{"formula": "monoclinic HfO2", "sg": "No. 14", "case": "nearest-neighbor La_Hf–Ta_Hf pair, charge -1, spin 1/2, about C1 symmetry, nucleus: Hf with 7 O at 2.04 to 2.24 Å, 3.5 Å from the atom with the most spin", "xc": "r2SCAN on HSE06 geometries", "remark": "hardly checked against measurements for such a metal; the isotropic part lacks core polarization", "A_iso(¹⁷⁷Hf) [MHz]": 4.42, "axial part (A∥ − A_iso)/2 of the ¹⁷⁷Hf hyperfine tensor [MHz]": -0.21}